Computed values

Hf-substituted Ir(100) (one host atom replaced in the top layer) / BEEF-vdW on rescaled rev-vdW-DF2 geometries (remark: the same calculation in rev-vdW-DF2 missed its lab check on pure metals; the real surface reconstructs, unlike this one) / substitution energy (Hf taken from solid Hf, Ir returned to solid Ir): -2.60 eV / segregation energy (from the like site 3.8 Å deep, negative if this site is favored): -0.39 eV
Hf in place of one Al atom in the top plane of the Al-terminated Al3Ta(110) surface / BEEF-vdW on rescaled rev-vdW-DF2 geometries (remark: the same calculation in rev-vdW-DF2 missed its lab check on pure metals) / substitution energy (Hf taken from solid Hf, Al returned to solid Al): 1.31 eV / segregation energy (from the like site 5.3 Å deep, negative if this site is favored): 0.03 eV
one Ti atom filling a monovacancy 0.7 Å beneath the Ru(10-10) surface / BEEF-vdW on rescaled rev-vdW-DF2 geometries (remark: the same calculation in rev-vdW-DF2 missed its lab check on pure metals) / substitution energy (Ti taken from solid Ti, Ru returned to solid Ru): -1.52 eV / segregation energy (from the like site 4.6 Å deep, negative if this site is favored): -0.43 eV
Zn in place of one Si atom in the top plane of the Mo/Si-terminated tetragonal MoSi2(110) surface / BEEF-vdW on rescaled rev-vdW-DF2 geometries (remark: the same calculation in rev-vdW-DF2 missed its lab check on pure metals) / substitution energy (Zn taken from solid Zn, Si returned to solid Si): 0.20 eV / segregation energy (from the like site 4.5 Å deep, negative if this site is favored): -1.07 eV
one I atom filling a monovacancy 4.6 Å beneath the Pt(111) surface / RPBE on rescaled rev-vdW-DF2 geometries (remark: the same calculation in rev-vdW-DF2 missed its lab check on pure metals) / substitution energy (I taken from gaseous HI minus ½ H2, Pt returned to solid Pt): 2.59 eV
Ir in place of one Mo atom 4.4 Å below the Mo(110) surface / rev-vdW-DF2 (remark: this method missed its lab check on pure metals) / substitution energy (Ir taken from solid Ir, Mo returned to solid Mo): 0.32 eV
P in place of one Si atom 0.3 Å below the Si-terminated C49-TiSi2(021) surface, axes a < c < b / BEEF-vdW on rescaled rev-vdW-DF2 geometries (remark: the same calculation in rev-vdW-DF2 missed its lab check on pure metals; the real surface would probably be partly covered by its own adatoms) / substitution energy (P taken from gaseous PH3 minus 3/2 H2, Si returned to solid Si): -1.11 eV / segregation energy (from the like site 5.1 Å deep, negative if this site is favored): -0.89 eV
substitutional P at a top-layer Al site of the Al/Ni-terminated NiAl(110) surface / rev-vdW-DF2 (remark: this method missed its lab check on pure metals) / substitution energy (P taken from gaseous PH3 minus 3/2 H2, Al returned to solid Al): -0.11 eV / segregation energy (from the like site 4.2 Å deep, negative if this site is favored): -0.96 eV
Ru replacing one Si atom at a depth of 3.5 Å in Ni-terminated δ-Ni2Si(100), axis convention b < a < c / r2SCAN+rVV10 on rescaled rev-vdW-DF2 geometries (remark: the same calculation in rev-vdW-DF2 missed its lab check on pure metals; the clean slab may be magnetic; metastable, as a structure with a displaced host atom lies lower) / substitution energy (Ru taken from solid Ru, Si returned to solid Si): 3.42 eV
Sb substituting for one Ru atom at a depth of 1.3 Å in Al-terminated RuAl(100) / r2SCAN+rVV10 on rescaled rev-vdW-DF2 geometries (remark: the same calculation in rev-vdW-DF2 missed its lab check on pure metals; metastable, as the impurity lies over 1 eV lower away from the site) / substitution energy (Sb taken from gaseous SbH3 minus 3/2 H2, Ru returned to solid Ru): 1.59 eV / segregation energy (from the like site 4.3 Å deep, negative if this site is favored): 1.44 eV
Ti in place of one Si atom 0.3 Å below the Ni/Si-terminated NiSi(111) surface, axes b < a < c, Ti relaxes off the site / r2SCAN+rVV10 on rescaled rev-vdW-DF2 geometries (remark: the same calculation in rev-vdW-DF2 missed its lab check on pure metals) / substitution energy (Ti taken from solid Ti, Si returned to solid Si): -0.05 eV / segregation energy (from the like site 4.9 Å deep, negative if this site is favored): -0.57 eV
Sc_Si in CoSi2(111) (Si-terminated, top-plane site) / RPBE on rescaled rev-vdW-DF2 geometries (remark: the same calculation in rev-vdW-DF2 missed its lab check on pure metals; the thin clean slab is slightly more stable with its upper planes slid) / substitution energy (Sc taken from solid Sc, Si returned to solid Si): -0.36 eV / segregation energy (from the like site 6.1 Å deep, negative if this site is favored): -0.78 eV